First-principles data

1. 6-layer WS2 slab with layer registry AbA BcB CaC AbA BcB AbA, anions in capitals, stacking notation starts at the bottom, capitals mark anions: LDA (remark: not checked against measurements) interplanar spacing across the van der Waals gap between layers 1 and 2 from the bottom 2.934 Å, interplanar spacing across the van der Waals gap between layers 2 and 3 from the bottom 2.940 Å, interplanar spacing across the van der Waals gap between layers 3 and 4 from the bottom 2.942 Å, interplanar spacing across the van der Waals gap between layers 4 and 5 from the bottom 2.940 Å, interplanar spacing across the van der Waals gap between layers 5 and 6 from the bottom 2.934 Å